Calculated properties

AlMe2Cl adsorbed on Si(100)-(2×1), with one OH and one H on each dimer, and every OH on the same side of the row, coverage 0.85 per nm², intact by r²SCAN+rVV10 → q_ads (Bader, net) 0.03 e, adsorbate-induced shift of the vacuum level 0.58 eV